GaAlBiSb (Cc), +1.5% shear strain between [001] and [010] / HSE06 / theoretical E<sub>g</sub> (direct): 0.385 eV
TiTa3Si2 (Fmm2), +1.5% biaxial strain in the (001) plane / r2SCAN / a: 5.090 Å / b lattice parameter: 8.861 Å / c: 8.605 Å / ρ: 11.07 g/cm3 / average nearest-neighbour interatomic distance: 2.609 Å / shortest Ti nearest-neighbour distance: 2.654 Å
MoTiSiGe<sub>3</sub> (C2), -2.25% biaxial strain in the (010) plane / BEEF-vdW / theoretical energy gap: 0.0 eV
SrPdAl3 (I4mm) / HSE06 / density of states N(E) averaged over approximately E<sub>F</sub> ± 0.2 eV: 0.351 states/eV per atom
NbPd<sub>6</sub>Sn (P4/mmm) / rMS-RPBEl (remark: doubtful: it includes the strain energy of another functional's geometry) / E<sub>f</sub>: -0.5 eV per atom
BaSrPdAl (R3m) / r2SCAN / cell volume per atom: 37 Å3/atom
Ga<sub>3</sub>Al<sub>2</sub>As<sub>4</sub>Sb (R3m) / HISS / theoretical energy gap: 0.9 eV
In2Ga2S3Se (P3m1), at 3 GPa / optPBE-vdW / cell volume per atom: 24 Å3/atom
Nb5Pb3 (Cmmm) / HISS / theoretical energy gap: 0.0 eV
Ba3Ca5Cd2 (P1) / PBEsol / incompressibility: 16 GPa
ScMn<sub>2</sub>Si<sub>2</sub> (I4/mmm) / MACE-MPA-0 (machine-learned potential) / Voigt–Reuss–Hill shear modulus: 70.41 GPa / Young's modulus E in the Hill approximation: 175.1 GPa / elastic stiffness constant C<sub>11</sub>: 162.8 GPa / elastic stiffness constant C<sub>12</sub>: 86.82 GPa / elastic stiffness constant C<sub>13</sub>: 71.64 GPa / elastic stiffness constant C<sub>33</sub>: 248.5 GPa
CaZnGa<sub>2</sub> (R-3m) / PBEsol / cell volume per atom: 20 Å3/atom